First-principles data

Within r2SCAN on r2SCAN+rVV10 geometries, reacted SiH3Cl (split into ClSi (on Ir and O), 2 × H (on Ir) and OH (with O from the slab, with no bond to the surface)) on O-covered Ir(111) (0.25 ML, fcc sites, 2×2) (coverage 0.98 per nm²) (remark: other products may be lower) is found to have a work function of the adsorbate-covered surface of 5.79 eV.